Calculated properties

hydroxylated monoclinic HfO2(-111), with 2.3 terminal OH and 2.3 bridging OH per nm², ordered monolayer of the silanetriol C4H12O3Si (O-H* + R-Si(OH)3 → O-Si(OH)2R* + H2O, R = butyl), 2.29 molecules per nm², 1 per cell | rev-vdW-DF2 (remark: not checked against measurements; the silanes aren't cross-linked; protons moved, so the layer isn't quite the equation's product; includes a rearrangement of the surface) | ΔE_rxn per molecule (vs uncoated surface + gas, negative if favourable) -1.79 eV | ΔE_rxn per unit area (vs uncoated surface + gas, negative if exothermic) -4.1 eV/nm²
the second transition state in the aqueous cleavage of the Ti-O bond of Ti(OSiH3)2(OH)-OSiH3 (a cluster model of a silicate of Ti) by HF with H3O⁺, 3 further explicit waters, etchant at 1 mol/L, its parts already together, a path on which the metal first binds the new group; at this point: H transfer | B3LYP-D4/C-PCM | titanium–oxygen separation along the bond to the leaving group 2.024 angstrom | modulus of the imaginary frequency ωi 538 1/cm
amorphous 1:1:2 indium-gallium-zinc oxide, Ga atom (bonded to 4 O; 3.34 Å from the defect) (the higher in coupling of 2 such) at an O vacancy (charge +2; the missing O was bonded to 2 In and 1 Ga; nearest metals In at 2.3 Å, In at 2.3 Å, Ga at 3.2 Å, Ga at 3.3 Å and Ga at 3.3 Å) | HSE06 on r²SCAN geometries (remark: such values missed their lab check; a learned potential made the glass; includes a lasting rearrangement of the glass) | ⁷¹Ga quadrupolar coupling constant C_Q 13.3 MHz
amorphous In-Zn oxide (In:Zn = 1:1), O atom (bonded to 2 In and 2 Zn; 3.41 Å from the defect) at an O vacancy holding one H (charge -1; as H on metal; the missing O was bonded to 1 In and 2 Zn; nearest metals Zn at 1.7 Å, Zn at 1.9 Å, In at 2.1 Å, Zn at 3.3 Å and Zn at 3.5 Å) | r2SCAN meta-GGA (remark: such values missed their lab check; a learned potential made the glass; it may ionize in a larger cell; metals trap two of the electrons, and in HSE06 such forms are almost never as stable as charge +1) | oxygen-17 quadrupolar coupling C_Q -1.00 MHz | electric-field-gradient (EFG) asymmetry η 0.86
MoCp2Cl2 adsorbed on Mo(110) precovered with 11.4 O per nm², surface cell area 1.75 nm² | r²SCAN+rVV10//rev-vdW-DF2 (remark: the same calculation in rev-vdW-DF2 missed its lab check on clean surfaces; the layer has a lower arrangement that the search missed) | E_ads (negative if bound) -3.06 eV
unmodified tantalum (110), ordered monolayer of the phosphonic acid C6H2F5O3P (R-PO(OH)2 → RPO3H* + ½ H2, R = pentafluorophenyl), 3.26 molecules/nm², 2 per cell | r²SCAN+rVV10 on rev-vdW-DF2 geometries (remark: not checked against measurements) | ΔE_rxn per molecule (vs uncoated surface + gas, negative if favourable) -4.04 eV | Φ_bare 4.98 eV
amorphous 1:3:2 indium-gallium-zinc oxide, 11 O atoms (those within 4 Å of the defect) at an O vacancy (charge 0; the missing O was bonded to 3 Ga; nearest metals Ga at 1.6 Å, Ga at 2.5 Å, Zn at 2.6 Å, Ga at 2.6 Å and Ga at 3.3 Å) | r2SCAN meta-GGA (remark: not checked against measurements; a learned potential made the glass) | mean O 1s binding energy shift in the initial-state approximation, relative to the same atoms without the defect -0.05 eV
monoclinic zirconium(IV) oxide, Se on the O site (SeO), charge +2, on the O site with 3 Zr at 2.05 to 2.16 Å, atom: O with 1 Se at 1.92 Å and 3 Zr at 2.21 to 2.24 Å, 1.9 Å from the defect | r2SCAN meta-GGA | O Bader charge q (ground state) -1.19 e | O Bader charge variation ΔQ with respect to the perfect lattice 0.11 e
single Bi adatom at a close-packed step on vicinal Ni(100) | RPBE (remark: the same calculation in r2SCAN+rVV10 missed its lab check on barriers) | activation energy for adatom hopping on the upper terrace 0.593 eV | migration barrier along the step bottom, by hopping 0.278 eV | activation energy for hopping down over the step edge, starting at the upper edge 0.932 eV | saddle-point energy for hopping down the step relative to the terrace-diffusion saddle point 0.395 eV | interlayer diffusion barrier by the exchange (push-out) mechanism, from the upper step edge 0.909 eV | EES (exchange), descent saddle relative to terrace saddle 0.372 eV
Mg substituting for Hf at the 180° domain wall on (100) in ferroelectric orthorhombic (Pca2_1) HfO₂, tetragonal order reversed, polar layers in registry, q = -2 e, defect site (0, 0, 0) referred to the non-polar parent cell, 1 defect / 51 Å² of wall, O-through-cation-plane wall motion | r²SCAN+rVV10 (remark: not checked against measurements; uncorrected for its images' field, which can attract the wall) | barrier to the wall stepping through the defect in the more favourable direction 0.025 eV | migration barrier for the domain-wall step through the defect, harder direction 0.491 eV | overall activation energy for the domain wall to cross the defect, easier direction 0.429 eV | highest overall energy barrier for domain-wall motion past the defect in the harder direction 0.491 eV
the reaction Ti(CH3CH(CH2)O)(CH3CH(CH3)O)3* → Ti(CH3CH(CH3)O)3* + CH3CH(CH2)O* on Si/Ti-terminated C54-TiSi2(131) (axes a < b < c) | RPBE//rev-vdW-DF2 (remark: the saddle has no imaginary mode on a rigid slab) | forward activation barrier from the adsorbed reactant 0.25 eV
α-aluminum(III) oxide, N–Ca defect pair (NO–CaAl), charge -1, spin 1/2, about C1 symmetry, nucleus: O with 3 Al at 1.81 to 1.93 Å and 1 Ca at 2.29 Å, 2.72 Å from the atom with the most spin | HSE06 hybrid DFT | principal component of A(¹⁷O) with the smallest absolute value -1.85 MHz | ¹⁷O principal hyperfine coupling constant (middle by magnitude) -1.94 MHz | ¹⁷O principal hyperfine coupling constant (largest in magnitude) -8.29 MHz | core correction A1c to the ¹⁷O Fermi-contact hyperfine coupling 1.39 MHz
reaction RhCp(CO)* → Rh(Cp)* + CO* on Rh(100) | harmonic transition-state theory on r²SCAN+rVV10//rev-vdW-DF2 (remark: the same calculation in rev-vdW-DF2 missed its lab check on barriers; a ligand is bound by another atom than usual; an adsorbate's ring lies on the surface, and has nearly left its metal) | log10 of the forward rate constant in s⁻¹ at 200 °C 11.4 | log10 of the forward rate constant in s⁻¹ at 300 °C 11.7 | log10 of the forward rate constant in s⁻¹ at 400 °C 11.9
an adatom of Ag on free-standing monolayer InSe | r²SCAN+rVV10 (remark: not checked against measurements) | zero-charge defect formation energy, bulk fcc silver reservoir 2.23 eV
H-terminated Si(110) (one H per surface Si) after addition of 2.4 HCl per nm², recoil ejection of H from the surface, 4.033 eV primary knock-on atom H in the topmost position, 1 H–Si bond to the slab, directed along the normal toward vacuum, 1.25 nm² cell, 0 K, one simulation | r²SCAN molecular dynamics | maximum restoring force on the H atom 2.99 eV/Å | hydrogen height increase Δh at peak force 0.62 angstrom | trajectory angle to the surface normal upon detachment of the hydrogen 36 deg | kinetic energy of H parallel to the surface at the moment of escape 0.10 eV | Ek(slab) when the H gets clear of the surface 0.07 eV | maximum substrate atom displacement at the moment of H escape 0.11 angstrom
a free-standing (101) film of 6 cation layers cut from anatase (I41/amd) TiO2, 2×1 cell, bare, doped with 2 Dy for Ti and 1 O vacancy per 39 Å² cell, dopants in the outermost cation layer | one-shot HSE06 on r²SCAN+rVV10 orbitals and geometries (remark: not checked against measurements; the k-mesh can miss a band edge; 4f levels left out) | ionization energy (IE) on the side nearer the dopant atoms 7.16 eV | VBM depth below the far-side vacuum level 8.39 eV
reaction of Ta(CH₃)₃ClF with HF to form Ta(CH₃)₃F₂ and HCl in the gas phase | transition-state theory with Eckart tunneling on ωB97M-V//ωB97X-D3(BJ) (remark: this method missed its lab check on rates) | log10(k∞/cm³ molecule⁻¹ s⁻¹) at 100 °C -16.7 | log10(k∞/cm³ molecule⁻¹ s⁻¹) at 200 °C -16.0 | log10(k∞/cm³ molecule⁻¹ s⁻¹) at 300 °C -15.5 | log10(k∞/cm³ molecule⁻¹ s⁻¹) at 400 °C -15.1
zinc-blende InP [F-43m], Mg on In's site next to Se on P's site, in its lowest form at each charge | HSE06 hybrid DFT | ΔEf (q = 0) at a hydrostatic volume change ΔV/V0 = -1.5% 23 meV | ΔEf (q = 0) at a hydrostatic volume change ΔV/V0 = +1.5% -24 meV | formation energy relative to the unstrained crystal at -2% biaxial strain in the (001) plane, most stable orientation, defect charge 0 19 meV | formation energy relative to the unstrained crystal at +2% biaxial strain in the (001) plane, most stable orientation, defect charge 0 -39 meV | ΔE_form (-1% strain, uniaxial stress ∥ [110], q = 0, most stable orientation) 4 meV | ΔE_form (+1% strain, uniaxial stress ∥ [110], q = 0, most stable orientation) -11 meV
β-Si₃N₄(0001) functionalized with NH₂ at 6.0/nm² and NH at 6.0/nm², band of the antisymmetric C-H stretch of CH3 bonded to C (12 modes per cell) at the reacting site after the step N-H* + Mo(NtBu)2(NMe2)2 → N-Mo(NtBu)2(NMe2)* + HNMe2, cell area 1.5 nm² | DFT (PBEsol) (remark: not checked against measurements; the product may have lower forms) | IIR per cell (E ⊥ surface) 43 km/mol
adlayer of N(CH₃)₂ on the Al-terminated (110) surface of D0₂₃-type ZrAl₃, surface cell area 1.47 nm² | r²SCAN+rVV10//rev-vdW-DF2 (remark: not checked against measurements) | average formation energy per adsorbate at a coverage of 0.7 nm⁻², relative to gas-phase CH₄, NH₃ and H₂ 0.42 eV | average formation energy per adsorbate at a coverage of 1.4 nm⁻², relative to gas-phase CH₄, NH₃ and H₂ 0.44 eV | average formation energy per adsorbate at a coverage of 2.0 nm⁻², relative to gas-phase CH₄, NH₃ and H₂ 0.44 eV | average formation energy per adsorbate at a coverage of 2.7 nm⁻², relative to gas-phase CH₄, NH₃ and H₂ 0.70 eV | average formation energy per adsorbate at a coverage of 3.4 nm⁻², relative to gas-phase CH₄, NH₃ and H₂ 0.86 eV | average formation energy per adsorbate at a coverage of 4.1 nm⁻², relative to gas-phase CH₄, NH₃ and H₂ 0.97 eV
Si₃₆O₇₅H₆ model of amorphous SiO₂ with a 1:6 OH-to-Si ratio, reaction Si-OH + CH3OH → Si-OCH3 + H2O of one molecule with one Si-OH bond, at one 1.62 Å bond selected for low product energy, attacked Si coordinated by 4 O, leaving O by 1 H and 1 Si, Si–O–H angle 115° | transition-state theory on r²SCAN+rVV10 (remark: not checked against measurements; the glass is a bond-switching model; no tunnelling or back reaction) | decadic logarithm of the kinetic prefactor in s⁻¹ with the zero-point vibrational term at 25 °C 13.9 | intrinsic rate constant at 400 °C with the molecule in place at the bond (log10 of the value in s⁻¹) 0.1 | log10 of the number of reactions per bond per second at 400 °C when equilibrated with the gas at 1 bar -4.1 | decadic logarithm of the kinetic prefactor in s⁻¹ with the zero-point vibrational term at 400 °C 13.0 | intrinsic rate constant at 900 °C with the molecule in place at the bond (log10 of the value in s⁻¹) 5.4 | log10 of the number of reactions per bond per second at 900 °C when equilibrated with the gas at 1 bar -0.8
gaseous GaCl3(NHMe2), name: trichloro(dimethylamine)gallium | binary-encounter-Bethe (BEB) theory on G0W0 levels//ωB97X-D3(BJ) (remark: not checked against measurements) | total ionisation cross section σ_ion for 100 eV electrons 20.3 Å² | total ionisation cross section σ_ion for 200 eV electrons 16.2 Å² | total ionisation cross section σ_ion for 500 eV electrons 9.71 Å² | total ionisation cross section σ_ion for 1000 eV electrons 5.97 Å²
LiF(100) facet, ligand transfer F* + SiH2Cl2 → Cl* + SiH2FCl, which hands Cl to a top Li atom (originally bonded to 5 F), 1.18 nm² surface cell | HSE06-D3(BJ)//r²SCAN+rVV10 (remark: r2SCAN+rVV10 missed its lab check on barriers; a higher saddle may lie on the way; a lower path may exist; the saddle may be that of another motion) | activation energy from the adsorbed state 1.00 eV | TS energy relative to separated reactants 0.48 eV | reverse barrier height referenced to the adsorbed products 1.29 eV | max_(i<j) (Ej − Ei) along the reaction path, including desorption 1.00 eV
substitutional chlorine impurity (Cl_O) in amorphous In-Ga-Zn-O of composition In:Ga:Zn = 5:1:3, O site originally coordinated by Zn (1.99 Å) and two In (2.05, 2.09 Å), EF at the CBM, referenced to ½Cl₂ and ½O₂ | HSE06 (relaxed in HSE06) (remark: a learned potential made the glass; not checked against measurements; one site in one model; includes a lasting rearrangement of the glass) | energy of formation for charge state +1 0.71 eV
near-interfacial O vacancy in the Al₂O₃/GaAs(001) heterostructure (As-terminated substrate), 2.2 Å into the amorphous Al2O3 from interface 1, the upper As-terminated (001) face of GaAs against Al2O3, at a site bonded to 4 Al, Fermi level at the VBM of GaAs, against O2 molecules | HISS (remark: one site in one model; a nearby site is lower; a lower state of another sort isn't counted; includes a wider rearrangement of the stack; not converged with the cell's size; a lower structure may be missing; not checked against measurements) | formation energy for a defect charge of +2 5.52 eV
amorphous indium zinc oxide with an atomic In:Zn ratio of 1:5, Zn atom (bonded to 3 O and 1 H; to 3 O without the defect; 1.68 Å from the defect) at interstitial H (charge -1; as H on metal; nearest metals Zn at 1.7 Å, Zn at 1.7 Å, Zn at 2.9 Å, Zn at 3.1 Å and Zn at 3.2 Å) | LAK on r²SCAN geometries (remark: such values missed their lab check; a learned potential made the glass; usually not the lowest form at this charge) | ⁶⁷Zn NQCC (C_Q) 19.1 MHz
α-In₂Se₃-type monolayer of In₂S₂Se (S-In-S-In-Se from the bottom), energy zero: polar form, fourfold metal down, structure: polarization reversed, lattice relaxed for this structure | r2SCAN meta-GGA (remark: not checked against measurements) | total energy minus that of the polar structure -0.99 meV per 5-atom cell
gallium mononitride, Ga–P defect pair (Gaᵢ–P_N), total spin moment of 0 μB in the +3 charge state and 1 μB in the +2 charge state, with a metastable structure in the +3 charge state | DD-r²SCAN + one-dimensional multiphonon theory with HSE06 coupling (remark: one charge is never the lowest (negative U); the repulsion is overstated; depends on where the coupling is taken; such values missed their lab check badly, and real capture can be far faster) | hole capture cross section by direct multiphonon emission at 300 K for the defect in charge state +2 8.1e-24 cm²
diffusion of the pair of substitutional Cl and a vacancy on Si sites along the coincidence interface of C54 TiSi2(001) with Si-terminated 3C-SiC(111), 3:7 commensurate surface cells, twist angle 10.7°, in-plane strains of 1.6% and 1% in SiC, axes chosen so that a < b < c | DFT (PBEsol) (remark: the same calculation in r2SCAN missed its lab check; an idealized interface) | segregation energy of the defect from the TiSi₂ lattice interior (negative = trapped at the boundary) -2.84 eV
F at the Al Σ3 (112)[11̄0] symmetric tilt GB (fcc), 0.78 nm² per solute atom | r2SCAN meta-GGA (remark: not checked against measurements) | free-surface segregation energy from its most stable form, off the lattice sites beside an empty Al site, in bulk Al (negative if bound) (solute left where the cleavage finds it) -1.24 eV
N3≡Ga• + NH₂ near the polar-face SiO₂/GaN interface, 0.7 Å inside GaN from interface 1, SiO₂/GaN on the (0001) Ga face | HSE06 hybrid DFT (remark: one site in one model; a lower structure may be missing; the passivant also bonds to other atoms; its depth differs with its charge; this method missed its lab check) | thermodynamic charge-state transition energy (+2/0) from the valence band top of GaN 0.71 eV
a-ZrO₂/a-Al₂O₃ stack, O atom (bonded to 3 Zr at 2.02 to 2.25 Å; 4.0 Å from the defect's centre; 4.8 Å into the amorphous ZrO2 from the interface) at interstitial H (charge -1; 2.0 Å into the amorphous ZrO2 from the interface) in a stack | r²SCAN ΔSCF on HSE06 geometries (remark: atoms' shifts narrowly missed their lab check; one small model of the interface) | O 1s binding energy shift relative to the average inside the defect-free amorphous ZrO₂ -0.26 eV